DFT results

crystal	space group	functional	remark	enthalpy of formation [eV/atom]
intermetallic AuAgSn	#129	PET-OMAD-S (machine-learned potential)	-	-0.1
Nb4Rh	R-3m	optB86b-vdW	-	-0.1
InGa₂Al₃As₄Sb₂	#8	optB86b-vdW	doubtful: it includes the strain energy of another functional's geometry	-0.2
intermetallic Cd₂SnPbBi₄	#82	HSE06 hybrid DFT	-	0.1
lutetium indium sulfide Lu₂InS	#166	r2SCAN meta-GGA	-	-1.3
In₂Ga₄N₃Sb₃	#156	r2SCAN meta-GGA	-	0.1
CaLa2TiO6	C2/m	DFT (PBEsol)	-	-3.4
intermetallic Hf₄RhZn	#123	MACE-MPA-0 (machine-learned potential)	-	-0.4
Mg2SiGe2	Cm	DFT (PBEsol)	-	0.0
ZnGeN₂	#194	HSE06 hybrid DFT	-	0.8
SrAlSiN₃	#4	vdW-DF3-opt1	doubtful: it includes the strain energy of another functional's geometry	-1.5
titanium antimonide TiSb₂	#129	DFT (PBEsol)	-	-0.3
cesium tin selenide CsSnSe₃	#2	rev-vdW-DF2	doubtful: it includes the strain energy of another functional's geometry	-0.7
silver indium gallium telluride Ag₃In₂GaTe₆	#5	HSE06 hybrid DFT	-	-0.4
intermetallic Nb₃Mo₃Al₂	#155	PET-OMAD-S (machine-learned potential)	-	-0.2
stannite-type Cu₂ZnSiTe₄	-	BLYP+D3(BJ)-ATM	-	-0.1
intermetallic Sr₂Zn₂Al	#71	MS-B86bl	-	-0.2
MgAg2SnS4	P-42m	r2SCAN meta-GGA	-	-0.7
intermetallic MgHfPtPd	#216	vdW-DF-cx	doubtful: it includes the strain energy of another functional's geometry	-0.9
In₄NAs₂Sb	#156	r2SCAN meta-GGA	-	0.0
calcium yttrium sulfide CaYS₂	#166	OFR2	-	-2.2
SrAuSi	Pmma	PET-OMAD-S (machine-learned potential)	-	-0.6
intermetallic Sr₂Ca	#139	DFT-LDA	doubtful: it includes the strain energy of another functional's geometry	0.0
yttrium copper sulfide YCuS₂	#113	MS1	-	-1.4